Simulation summary

## bare anatase TiO2(101), surface O atom (bonded to H and 2 Ti; donating an H bond to Br; level with the adsorbate-free surface's top heavy atom) beside reacted HBr (split into Br (on Ti) and H (on O)), coverage 0.86 per nm²
r²SCAN ΔSCF on r²SCAN+rVV10 geometries results
remark: its lab check passed, but had no case like this; other products may be lower
O 1s XPS peak position on a binding-energy scale zeroed at the adsorbate-free surface's vacuum level and calibrated with one measured line: 537.16 eV
O 1s CLS relative to the substrate component: 1.58 eV
initial-state part of BE(O 1s) − BE(substrate O 1s): 0.52 eV
final-state (screening) contribution to the O 1s binding energy shift from the substrate line: 1.06 eV

## amorphous gallium-zinc oxide (1:1 Ga:Zn), O atom (bonded to 1 Ga and 2 Zn; 3.43 Å from the defect) at an O vacancy (charge +2; the missing O was bonded to 2 Ga and 2 Zn; nearest metals Ga at 1.8 Å, Ga at 2.4 Å, Zn at 2.5 Å, Zn at 2.8 Å and Zn at 2.8 Å)
LAK on r²SCAN geometries results
remark: such values missed their lab check; a learned potential made the glass; includes a lasting rearrangement of the glass
¹⁷O quadrupole coupling constant (C_Q): -4.28 MHz